- bare Mo(110) versus bare amorphous Al2O3, initial uptake of MoCl5 after the inhibitor aniline (100 Pa; a full layer wherever it stays), precursor at 10 Pa: transition-state theory on optB88-vdW//r2SCAN+rVV10 (no better than guessing on published processes) (remark: r2SCAN+rVV10 missed its lab check on sticking probabilities; first steps on ideal surfaces, not a film's selectivity; one patch of a glass that a learned potential made; this approach missed its lab check on selectivity; uptake on bare Al2O3 may be too high) log10 of the uptake rate on Mo(110) over that on bare Al2O3 (250 °C) 0.0, log10 of the uptake rate on Mo(110) over that on bare Al2O3 (550 °C) -1.7